HSE06 gives ordered Hf1.5Ti0.5Rh (space group P4/mmm) a formation energy of -0.67 eV per atom. PBEsol predicts that MgAuCu2 (space group I4/mmm) (remark: without LO-TO splitting) has a highest zone-center phonon of 286 cm⁻¹. r2SCAN gives AlBN2 (space group Pmn21) (+3% biaxial strain in (100), no Poisson relaxation) an energy relative to the unstrained cell of 29.75 meV/atom and a mean in-plane stress, positive in tension of 19.19 GPa. r2SCAN gives NbTiMo2 (space group F-43m) a density of 8.531 g/cm³, a mean distance to the nearest neighbour of 2.760 Å, a lattice constant a of 6.374 Å and a mean distance from the Ti site to its 8 nearest neighbours of 2.760 Å. PBEsol gives TiNbSi (space group I4mm) (remark: without LO-TO splitting) a highest zone-center phonon of 300 cm⁻¹. evGW0@r2SCAN predicts that PbH2CdO2Cl2 (space group P3m1) has a calculated smallest direct gap of 4.955 eV. r2SCAN+rVV10 predicts that YSnSb2 (space group P4/mmm) has a density of states within about 0.4 eV of the Fermi level of 0.468 states/eV per atom. BEEF-vdW predicts that Pb2ZnO2Br2 (space group C2/m) (with the lattice vectors of Pb2ZnO2I2) has a calculated band gap of 2.69 eV. PBEsol predicts that ordered Cd0.5Zn0.5SiAs2 (space group I-4) has a formation energy of -0.13 eV per atom. LDA gives Hg3PClI2 (space group Pm) a lowest optical phonon at the zone centre (negative if imaginary) of 24.81 cm⁻¹. WC gives BiSbV2O8 (space group P2) (+4.5% biaxial strain in (100), no Poisson relaxation) a calculated smallest direct gap of 2.443 eV. BEEF-vdW gives ordered BaHf0.5Zr0.5O3 (space group Fm-3m) (-3% biaxial strain in (001), no Poisson relaxation) an energy relative to the unstrained cell of 36.25 meV/atom and a mean in-plane stress, positive in tension of -13.62 GPa.